Calculated properties

α-Ge, interstitial O complexed with a substitutional S dopant (O$_{i}$–S$_{Ge}$), at the measured lattice, charge +1, spin 1/2, about C1 symmetry, nucleus: Ge with 4 Ge at 2.43 to 2.45 Å, 2.43 Å from the atom with the most spin by DFT-HSE06 (remark: rough, as it's sensitive to the k-mesh; the isotropic part lacks core polarization) => principal HFCC A(⁷³Ge), smallest in magnitude -5.90 MHz, ⁷³Ge hyperfine principal value A$_{2}$ (ordered by magnitude) -6.86 MHz, principal component of A(⁷³Ge) with the largest absolute value -10.9 MHz
substitutional fluorine impurity (F_O) in amorphous In-Ga-Zn-O of composition In:Ga:Zn = 5:1:6, first coordination shell of the O site before defect formation: Zn 2.02 Å, In 2.14 Å, Zn 2.24 Å, In 2.36 Å by DD-PBE0 (remark: a learned potential made the glass; not checked against measurements; one site in one model) => Fermi level, counted upwards from the conduction band minimum, at which the ion takes two electrons and parts into a neutral O vacancy and a distant ion (charge +1) 0.36 eV
amorphous In-Ga-Zn oxide (In:Ga:Zn = 3:1:1), O atom (bonded to 3 In and 1 Zn at 1.97 to 2.25 Å), defect-free, quenched sample 5 by LAK on r2SCAN geometries (remark: such values missed their lab check; a learned potential made the glass) => NQCC C_Q for ¹⁷O 1.53 MHz
zincite (ZnO), F substituting for O complexed with Ag substituting for Zn (F$_{O}$–Ag$_{Zn}$), charge +1, spin 1/2, about Cs symmetry, nucleus: F with 3 Zn at 2.08 to 2.11 Å, part of the defect, 2.58 Å from the atom with the most spin by DFT-HSE06 (remark: in a test radical the isotropic part was over 25% off the all-electron value) => smallest-magnitude ¹⁹F HFC tensor principal component -10.7 MHz, ¹⁹F hyperfine A-tensor eigenvalue with the second-largest absolute value -17.5 MHz, principal value of A(¹⁹F) with the largest magnitude -18.0 MHz, core contribution to the ¹⁹F Fermi-contact hyperfine coupling 0.37 MHz
aqueous half-reaction [TiF$_{2}$(OH)$_{2}$(H$_{2}$O)$_{2}$] + H⁺ + e⁻ ⇌ [TiF$_{2}$(OH)(H$_{2}$O)$_{3}$] by PBE0-D3(BJ)/SMD//B3LYP-D4 with 12 explicit outer waters (remark: the method's mean absolute error on like measurements is 0.19 V) => standard potential E° vs. SHE -0.10 V
CuCl$_{2}$ surface with (001) orientation, reaction Cu(OiPr)2* → Cu vacancy + Cu(OiPr)2(g) at a top Cu atom (originally bonded to 4 Cl), lateral cell area of 1.67 nm² by r2SCAN+rVV10 (remark: not checked against measurements; a lower magnetic state may exist; a state may be metastable) => E$_{des}$ of the etch product 3.18 eV
corundum (Al$_{2}$O$_{3}$), O vacancy complexed with C substituting for Al (V$_{O}$–C$_{Al}$), net spin moment: 0 μB for charge +3, 1 μB for charge +2, metastable defect configuration for charge +2 by HISS (remark: it has rearranged away from the named sites; one charge is never the lowest (negative U); an unsure charge correction) => generalized coordinate change ΔQ, charge states +3/+2 1.90 amu^½ Å, ΔR$_{max}$ between charge states +3 and +2 0.23 Å
amorphous gallium zinc oxide with an atomic Ga:Zn ratio of 1:2, Zn atom (with a share of the trapped electrons; neighbours O at 1.90, 1.97 and 2.20 Å; nearest metal Zn at 2.37 Å; 2.38 Å from the defect) at interstitial H (charge -1; as a hydroxyl; nearest metals Zn at 2.4 Å, Zn at 2.4 Å, Ga at 2.5 Å, Zn at 2.9 Å and Zn at 3.1 Å) by DFT-r2SCAN (remark: not checked against measurements; a learned potential made the glass; metals trap two of the electrons, and in HSE06 such forms are almost never as stable as charge +1; includes a lasting rearrangement of the glass; without the cell's charged background, about 0.2 eV higher per unit of positive charge; with the core hole its sign may differ) => initial-state Zn 1s core-level shift (CLS) from the mean Zn binding energy in the defect-free film 0.60 eV, initial-state Zn 1s core-level binding energy shift relative to the same atom in the defect-free structure 0.13 eV